Compound	Symmetry	Case	Theory	Result
Zr4IrZn3 intermetallic	Pmmm	-	OFR2	near-Fermi-level density of states (DOS, window half-width ≈ 0.2 eV) 0.620 states/eV per atom
SrPbCr2O8	I-4m2	on the lattice of SrCaCr2O8	PET-OMAD-S (machine-learned potential)	C11 150.9 GPa; C12 37.05 GPa; C13 54.63 GPa; C33 219.0 GPa; C44 19.13 GPa